crystal  system  functional  remark  solute-to-nearest-N distance for the Cu solute [Å]  solute-to-nearest-Si distance for the Cu solute [Å]  net Bader charge of the Cu solute [e]  Voronoi volume of the Cu solute [Å3]
Cu substituting for Co at the coincidence interface of Si-terminated CoSi2(111) with N-terminated WC-type TaN(0001)  lowest-energy site, one solute atom per 0.86 nm², 7:12 surface unit cell match, twist angle 10.9°, TaN strain -2.2% and -2.2%  r²SCAN  an idealized interface, with no sites tried inside the TaN; a lower structure may exist; the clean interface may be only metastable  2.35  2.37  -0.28  11.9